We ran SOGGA11 on a substitutional Lu impurity at the Sr site in orthorhombic CuO<sub>2</sub>Sr (1 out of 8) (remark: doubtful: it includes the strain energy of another functional's geometry) and found that its substitution energy is -1.7 eV.
When As substituting for Te (site 2 of 2) in Cd4STe3 in Amm2 (1 in 12) is calculated with MACE-MPA-0+D3(BJ) (machine-learned potential), the substitution energy is 0.9 eV.